First-principles data

Within HSE06, V_O–2F complex near the interface of a-SiO2 on a-InGaZnO4 (0.7 Å into the amorphous InGaZnO4 from interface 2) (remark: one site in one model; not checked against measurements) is found to have an energy required to remove 2 F as free atoms, with the charge staying at 0 of 10.37 eV.